In2GaAlO6 [Cm, #8] was studied in rSCAN (remark: doubtful: it includes the strain energy of another functional's geometry), where its enthalpy of formation equals -2.15 eV atom⁻¹.
Within PBEsol, monoclinic ZrCu [Cm] ((010) in-plane biaxial strain of -3%) is found to have a theoretical E$_{gap}$ of 0.00 eV.
trigonal SnZrS$_3$Se [P3m1] ((0001) plane strained biaxially by +1.5%, remaining dimensions unchanged) was studied in r²SCAN+rVV10, where its theoretical E$_{gap}$ equals 0.92 eV.
orthorhombic ordered Hf$_{0.4}$Ti$_{0.6}$N [Immm] ((001) in-plane biaxial strain of +1.6%) was studied in r2SCAN (remark: doubtful), where its strain energy E$_s$ equals 8.932 meV per atom.